{"formula": "trigonal C2CsPtRb", "sg": "P3m1, No. 156", "case": "(11-20) face, 8.2 Å thick film", "xc": "rev-vdW-DF2", "electron affinity [eV]": 2.2}